DFT results

At the PBE0@PBE level, Rb2SiF6 [Fm-3m] shows a calculated smallest valence-to-conduction band gap at the same k-point of 10.37 eV.
According to DFT-LDA, BrGaO [Pmmn] has a calculated smallest valence-to-conduction band gap at the same k-point of 2.760 eV.
According to B3PW91, BaS4SnSr [I4mm] has a calculated smallest valence-to-conduction band gap at the same k-point of 1.996 eV.
At the PBE0 level, FGeI3 [Pnma] (under an applied pressure of 4.5 GPa) shows a calculated smallest valence-to-conduction band gap at the same k-point of 3.329 eV.